NH3 on clean Al(111), coverage 0.91 per nm², intact by RPBE (remark: the same calculation in r2SCAN+rVV10 missed its lab check) => adsorption energy E_ads (negative = exothermic) -0.40 eV
SiH4 on an a-SiO2 slab with surface densities of 2.1 trimethylsiloxy and 2.1 OH per nm², coverage 0.69 per nm², intact by RPA+rSE@PBEsol//r2SCAN+rVV10 (remark: not checked against measurements; distant slab atoms move, so it may depend on the cell's size; one small patch, and a learned potential made the glass; the surface is metastable, as it has a lower form) => adsorption energy E_ads (negative = exothermic) -0.32 eV
CF4 adsorbed on Si(111), with one H on each top Si atom, coverage 0.87 per nm², intact by RPBE-D3//r2SCAN+rVV10 (remark: not checked against measurements) => adsorption energy E_ads (negative = exothermic) -0.09 eV
Ta(NMe2)5 adsorbed on bare α-Al2O3(0001), coverage 0.73 per nm², intact by RPBE-D3//r2SCAN+rVV10 (remark: not checked against measurements; partly dissociated, with a bond stretched by over 18%; at best metastable, as a reacted form is lower in r2SCAN+rVV10) => adsorption energy E_ads (negative = exothermic) -2.51 eV
adsorbed atomic I on Si-terminated, (112)-oriented tetragonal MoSi2 predosed with Mo to a coverage of 19.4 × 10¹⁴ atoms/cm², 1.24 nm² cell by RPBE//rev-vdW-DF2 (remark: the same calculation in rev-vdW-DF2 missed its lab check on clean surfaces; the surface itself rearranges; the layer rearranges into a lower form than its reference) => E_ads (negative if bound) -3.80 eV, change in E_ads with respect to the pristine surface (positive = less strongly bound) -1.48 eV
SiH4 adsorbed on the (111) face of iridium with an existing adlayer of 3.1 acac/nm², 1.61 nm² cell, acac: acetylacetonate by RPBE//rev-vdW-DF2 (remark: the same calculation in rev-vdW-DF2 missed its lab check on clean surfaces; a pose with a barely broken bond is lower; an adsorbed state may be short-lived; it may split as it lands; the layer has a lower arrangement that the search missed; the search may have missed a lower arrangement of the layer) => E_ads (negative if bound) 0.18 eV
CH4 on pristine rutile-type SnO2(110), coverage 0.78 per nm², intact by RPBE-D3//r2SCAN+rVV10 (remark: depends on the slab's thickness) => adsorption energy E_ads (negative = exothermic) -0.25 eV
TiCl4 on β-Ga2O3(010) with a fluorinated surface of 2.9 terminal and 8.7 bridging F per nm², coverage 0.73 per nm², intact by RPBE-D3//r2SCAN+rVV10 (remark: not checked against measurements; the surface is metastable, as it has a lower form) => adsorption energy E_ads (negative = exothermic) -0.86 eV
Co(CO)3(NO) adsorbed on fluorinated monoclinic HfO2(-111), with 18.3 F per nm², coverage 0.76 per nm², intact by HSE06-D3//r2SCAN+rVV10 (remark: not checked against measurements; the surface is metastable, as it has a lower form) => adsorption energy E_ads (negative = exothermic) -0.61 eV
PH3/MgO(100) adsorption system with a bare substrate, coverage 0.71 per nm², intact by r2SCAN+rVV10 (remark: not checked against measurements) => adsorption energy E_ads (negative = exothermic) -0.34 eV
SiH4 adsorbed on CsCl-type RuSi(110) with Ru/Si termination by optB88-vdW//rev-vdW-DF2 (remark: the same calculation in rev-vdW-DF2 missed its lab check; some starts fell apart, so it may be short-lived) => E_ads (negative if bound) -1.37 eV
GaCl3 adsorbed on OH-terminated amorphous InGaZnO4 (6.9 OH nm⁻²), coverage 0.86 per nm², intact by rev-vdW-DF2//r2SCAN+rVV10 (remark: not checked against measurements; one small patch, and a learned potential made the glass; counts from the monomer, though the vapour can be largely dimers; the surface is metastable, as it has a lower form; at best metastable, as a reacted form is lower in r2SCAN+rVV10) => adsorption energy E_ads (negative = exothermic) -1.87 eV
C2H4 adsorbed on Sc/Si-terminated ScSi(010) (axes c < a < b) by RPBE//rev-vdW-DF2 (remark: the same calculation in rev-vdW-DF2 missed its lab check) => E_ads (negative if bound) -0.35 eV, formation energy ΔEf with respect to gaseous CH4 and H2 2.08 eV
AlF adsorbed on the Al/Co-terminated CoAl(110) surface by rev-vdW-DF2 (remark: this method missed its lab check) => E_ads (negative if bound) -2.83 eV, formation energy relative to Al(s), HF(g) and H2(g) -2.78 eV
CF2O on Cu(111) by RPBE//rev-vdW-DF2 (remark: the same calculation in rev-vdW-DF2 missed its lab check) => E_ads (negative if bound) 0.10 eV, ΔE_form (ref. H2O(g), CH4(g), HF(g), H2(g)) 3.09 eV
AlH3(N(CH3)3) adsorbed on Al-terminated RuAl(100) precovered with 2.5 acac per nm², 1.61 nm² cell, acac: acetylacetonate by optB88-vdW//rev-vdW-DF2 (remark: the same calculation in rev-vdW-DF2 missed its lab check on clean surfaces) => E_ads (negative if bound) -1.87 eV